* Rb2LiYbCl6 [No. 225]: DFT-HSE06 calculated least direct gap 3.56 eV
* CsReH2Cl8 [P-1]: DFT-HSE06 calculated least direct gap 1.28 eV
* NH4NaSO4·2H2O [No. 19]: r²SCAN+rVV10 calculated least direct gap 5.74 eV
* SrLa2Te4 [No. 74]: r²SCAN+rVV10 calculated least direct gap 1.24 eV, calculated band gap with spin-orbit coupling 1.01 eV
* KPuO2 [P63/mmc]: DFT-HSE06 calculated least direct gap 1.54 eV
* double perovskite Cs2BiCuCl6 [Fm-3m]: DFT-HSE06 calculated least direct gap 3.19 eV, calculated band gap with spin-orbit coupling 1.55 eV, calculated least direct gap with spin-orbit coupling 2.09 eV
* Rb2U3ZrO12 [No. 166]: DFT-r2SCAN calculated least direct gap 2.13 eV, calculated band gap with spin-orbit coupling 1.67 eV
* C8H8Cu2Mo4N4O13 [No. 2]: DFT-HSE06 calculated least direct gap 1.86 eV, calculated band gap with spin-orbit coupling 1.85 eV
* K5NaI6 [No. 12]: DFT-HSE06 calculated least direct gap 4.92 eV, calculated band gap with spin-orbit coupling 4.58 eV, calculated least direct gap with spin-orbit coupling 4.58 eV
* C13H14Cl2N4OZn [No. 13]: DFT-HSE06 calculated least direct gap 4.62 eV, calculated band gap with spin-orbit coupling 4.61 eV
* Cs2Rb2ZnP2 [No. 166]: DFT-HSE06 calculated least direct gap 1.71 eV, calculated band gap with spin-orbit coupling 1.46 eV
* cadmium hypophosphite [No. 15]: r²SCAN+rVV10 calculated least direct gap 5.31 eV